{"formula": "methyl-functionalized amorphous SiO₂ (model of SiOCH) with 2.8 Si-CH₃/nm² and 1.4 OH/nm²", "case": "full inhibitor layer of (tert-butyl)(dimethylamino)dimethylsilane (bound by SiMe2(tBu)(NMe2) + H* → SiC6H15* + C2H7N), in-plane cell area 1.45 nm², areal density of 0.7 molecules/nm²", "xc": "r2SCAN+rVV10", "remark": "one more molecule would fit; one patch of a glass that a learned potential made; the slab may have a lower form", "mean length of the Si-O bonds to the surface [Å]": 1.65, "mean Bader charge of a molecule's largest adsorbed fragment [e]": 0.87, "change in the cell's dipole moment from the uninhibited surface (positive if its positive end points outward) [e Å]": 0.15}
{"formula": "β-Ga₂O₃", "case": "C replacing O (C_O), oxygen site having 3 gallium neighbours, mean distance 1.87 Å, excess of spin-up over spin-down worth 0 μB at charge +2 and 1 μB at charge +1, charge +2 relaxed to a metastable form", "xc": "DFT (r2SCAN)", "remark": "one charge is never the lowest (negative U); this method missed its lab check", "transition level above valence band (+2/+1) [eV]": 0.51, "transition level below conduction band (+2/+1) [eV]": 2.51}
{"formula": "non-crystalline InGaZnO₄", "case": "O atom (bonded to 1 In and 2 Ga; 2.91 Å from the defect) at an O vacancy holding two H (charge 0; as one H on metal and a hydroxyl; the missing O was bonded to 3 In; nearest metals In at 2.0 Å, In at 2.1 Å, In at 2.3 Å, Zn at 3.0 Å and Zn at 3.2 Å)", "xc": "HSE06 on r2SCAN geometries", "remark": "such values missed their lab check; a learned potential made the glass; it may ionize in a larger cell; includes a lasting rearrangement of the glass", "quadrupole coupling C_Q of ¹⁷O [MHz]": 5.97}
{"formula": "Rh(acac)3(ads) on Rh(111) at a precoverage of 7.6 H nm⁻²", "case": "1.57 nm² cell, acac: acetylacetonate", "xc": "rev-vdW-DF2", "remark": "this method missed its lab check on clean surfaces", "adsorption energy (negative if bound) [eV]": -2.21, "change in adsorption energy from the clean surface (positive if weaker) [eV]": 0.23}
{"formula": "adsorbate-free Ru(0001)", "case": "N atom (bonded to N, and to Ru of the surface) of intact adsorbed N2, adsorbed at a surface density of 0.99 × 10¹⁴ per cm²", "xc": "PBEsol ΔSCF on r2SCAN+rVV10 geometries", "core-level N 1s binding energy (from the Fermi level, calibrated to one measured line) [eV]": 400.29}
{"formula": "clean molybdenum (110) surface", "case": "reaction C6H13* → C6H12 + H* at a full inhibitor layer of hexanethiol (bound by HexSH → C6H13* + S* + ½ H2; 2.6 per nm²), lateral cell area: 1.54 nm²", "xc": "transition-state theory on r2SCAN+rVV10", "remark": "this method missed its lab check on layers' densities and losses", "Arrhenius activation energy of the forward reaction (250 °C) [eV]": 0.21, "log10 of the prefactor of the forward reaction in s⁻¹ (250 °C)": 13.4, "log10 of the rate constant of the forward reaction in s⁻¹ (250 °C)": 11.3, "log10 of the reverse rate constant in s⁻¹ (250 °C)": 10.8, "Arrhenius activation energy of desorption of the gaseous product (250 °C) [eV]": 1.25, "log10 of the prefactor of desorption of the gaseous product in s⁻¹ (250 °C)": 18.7}
{"formula": "clean tungsten (110) surface", "case": "reaction SiMe(NMe2)3 → SiMe(NMe2)2* + NMe2* (SiMe(NMe2)3 = tris(dimethylamino)(methyl)silane), lateral cell area: 1.13 nm²", "xc": "RPBE//r2SCAN+rVV10", "remark": "not checked against measurements", "reaction energy (from the separated reactants to the adsorbed products, with the surface annealed) [eV]": -0.72}
{"formula": "cubic In₂O₃", "case": "O self-interstitial (Oᵢ), charge -1, spin 1/2, about C1 symmetry, nucleus: In with 7 O at 2.14 to 2.38 Å, 2.38 Å from the atom with the most spin", "xc": "DD-PBE0 on HSE06 geometries", "remark": "this charge is never the stable one", "quadrupole coupling eQVzz/h of ¹¹⁵In [MHz]": 165, "net spin on the atom (in its Voronoi cell) [electrons]": 0.001}